First-principles data

At the PBEsol ΔSCF on r2SCAN+rVV10 geometries level, a surface Zn atom (bonded to 2 F and 2 O, and to O of the adsorbate; 1.0 Å below the adsorbate-free surface's top heavy atom) beside reacted hexafluoroacetylacetone (enol) (split into C5HF6O2 (on Zn) and H (on O)) on fluorinated wurtzite ZnO(10-10) with 11.9 F per nm² (coverage 0.75 per nm²) (remark: its lab check passed, but had no case like this; the surface is metastable, as it has a lower form; its calibration, in a metal, may not carry over; other products may be lower) shows an E_B(Zn 2p3/2) (adsorbate-free surface E_vac = 0, calibrated to one experimental line) of 1028.02 eV.